Sb-doped Σ7 (321)[1̄11] symmetric tilt grain boundary in bcc Mo, 1 solute atom per 0.93 nm² by r²SCAN (remark: not checked against measurements) => E_seg^FS (substitutional site in bulk Mo → most stable site on either fracture surface, negative = bound) -3.40 eV